DFT results

Crystal & Symmetry & Theory & Result \\
\hline
triclinic Cr$_2$RuSe$_4$ & P-1 & hybrid DFT (HSE06) & calculated band gap 0.66 eV \\
CaVSi2O6 & C2/c & hybrid DFT (HSE06) & calculated minimum vertical gap between the valence and conduction bands 3.37 eV \\
tetragonal Al$_2$CuLaNi & P4/nmm & DFT (r2SCAN) & ε$_2$^inter(0.5 eV) 82; ε$_2$^inter(0.75 eV) 48; ε$_2$^inter(1 eV) 34; ε$_2$^inter(1.25 eV) 25; ε$_2$^inter(1.5 eV) 17; ε$_2$^inter(2 eV) 12 \\
monoclinic Ba$_2$Cu$_3$O$_7$PbY & Cm & DFT (r2SCAN) & net spin moment 0.00 μB per atom \\